First-principles data

[r²SCAN+rVV10] K2CaSnBr6 (R3): basal-plane hole effective mass = 2.4 m_0, mh* along c = 2.4 m_0
[r²SCAN] Tl2Cr2TeS6 (C2/m): hole effective mass mh* at 9° to the [101] axis = 0.33 m_0, hole effective mass perpendicular to that direction = 3.2 m_0
[r²SCAN] Pb4Ti2Ta2O13 (Imm2): hole effective mass along a = 0.97 m_0, mh* along c = 3.5 m_0, hole effective mass along b = 5.7 m_0
[r²SCAN] CsCdP3O9 (Pnma): hole effective mass along b = 1.2 m_0, hole effective mass along a = 3.7 m_0
[r²SCAN] Ba2CaB2S6 (C2/m): hole effective mass along b = 0.47 m_0, m* of holes at 7° from the a-axis = 0.84 m_0, hole eff. mass (7° from ab-plane normal) = 22 m_0
[r²SCAN] Ag2Bi2PdO6 (C2/m): hole effective mass mh* at 8° to the [101] axis = 0.89 m_0, hole effective mass along b = 5.4 m_0, hole effective mass mh* at 3° to the [10−1] axis = 5.9 m_0
[r²SCAN+rVV10] FrGdZnS3 (Cmcm): hole effective mass along a = 0.50 m_0, mh* along c = 3.9 m_0, hole effective mass along b = 7.4 m_0
[r²SCAN+U] BaDy2NiO5 (Immm): hole effective mass along a = 0.70 m_0, mh* along c = 3.0 m_0, hole effective mass along b = 8.2 m_0
[r²SCAN] MgH2F6 (C2/c): m* of holes at 8° from the a-axis = 20 m_0
[r²SCAN+U] Sr2ZnNi2(PO4)4 (P1): m* of holes at 3° from the a-axis = 6.7 m_0, hole effective mass mh* at 20° from [010] = 12 m_0, hole eff. mass (17° from ab-plane normal) = 44 m_0
[r²SCAN+U+rVV10] LiFeBr4 (I-4): basal-plane hole effective mass = 3.9 m_0, mh* along c = 2.2 m_0
[r²SCAN] NdHO (P4/nmm): basal-plane hole effective mass = 0.82 m_0, mh* along c = 0.48 m_0
[r²SCAN] Rb2PtBr2F4 (I4/mmm): basal-plane hole effective mass = 3.2 m_0, mh* along c = 1.6 m_0
[r²SCAN] LuYO2(O2) (Cm): mh* (⊥ bc plane) = 1.2 m_0, hole effective mass along b = 2.5 m_0, mh* along c = 9.4 m_0
[r²SCAN+rVV10] LaZnCl5 (C2/c): hole effective mass along [10−1] = 4.3 m_0, hole effective mass mh* at 2° to the [101] axis = 5.7 m_0, hole effective mass along b = 11 m_0
[r²SCAN] Li12UN6 (R-3): basal-plane hole effective mass = 2.9 m_0, mh* along c = 1.3 m_0
[r²SCAN] Li2CuPtO4 (P2/m): hole effective mass mh* at 3° to the [101] axis = 1.9 m_0, hole effective mass along b = 2.6 m_0, hole effective mass mh* at 7° to the [10−1] axis = 18 m_0
[r²SCAN+rVV10] Rb3Ce2YS6 (C2/m): hole effective mass along b = 38 m_0, hole effective mass along a = 38 m_0
[r²SCAN+rVV10] RbNpSnTe3 (P2_1/m): hole effective mass along b = 0.27 m_0
[r²SCAN] Li3TcH7 (P1): hole effective mass mh* at 18° from [010] = 4.7 m_0, hole eff. mass (19° from ab-plane normal) = 6.9 m_0, m* of holes at 10° from the normal to (100) = 16 m_0
[r²SCAN+U] clinopyroxene CaFeGe2O6: mh* along c = 8.9 m_0
[r²SCAN+U] VP3O9 (P2_12_12_1): hole effective mass along b = 19 m_0, hole effective mass along a = 27 m_0, mh* along c = 33 m_0
[r²SCAN+rVV10] TlF4 (C2/m): hole effective mass mh* at 11° to the [101] axis = 5.9 m_0, hole effective mass along [10−1] = 10 m_0, hole effective mass along b = 16 m_0
[r²SCAN] Ag2Cr2AsS6 (C2/m): hole effective mass along b = 0.74 m_0, hole effective mass along a = 1.4 m_0, effective mass of holes along c* = 48 m_0